Calculated properties

With r²SCAN, we obtain for a Zn atom (bonded to 4 O; 3.33 Å from the defect) at an O vacancy (charge +2; the missing O was bonded to 1 Ga and 2 Zn; nearest metals Zn at 1.9 Å, Zn at 2.0 Å, Ga at 2.2 Å, Zn at 3.3 Å and Ga at 3.5 Å) in low-density a-InGaZnO4 model with ρ = 5.24 g·cm⁻³ (remark: not checked against measurements; a learned potential made the glass; without the cell's charged background, about 0.2 eV higher per unit of positive charge; with the core hole its sign may differ) an initial-state Zn 1s binding-energy shift (relative to its element's mean in the defect-free film) of 0.24 eV and an initial-state Zn 1s binding-energy shift (relative to the same atom without the defect) of 0.54 eV.